Calculated properties

[rMS-RPBEl] cubic Hf3Au (Pm-3n): formation enthalpy = -0.36 eV atom⁻¹
[DFT (r2SCAN)] rhombohedral NaOsO3 (R-3c): formation enthalpy = -1.43 eV atom⁻¹